DFT results

Compound, Symmetry, Case, Method, Remark, ⁴⁷Ti Fermi contact term a_iso [MHz], "Axial component of the ⁴⁷Ti hyperfine tensor, (A∥ − a_iso)/2 [MHz]"
rutile titanium dioxide, "P42/mnm, No. 136", "Mo(Ti), charge 0, spin 1, about C2h symmetry, nucleus: Ti with 6 O at 1.89 to 2.00 Å, 2.97 Å from the atom with the most spin, mean of 2 alike", PBEsol on HSE06 geometries, hardly checked against measurements for such a metal, -2.65, 0.13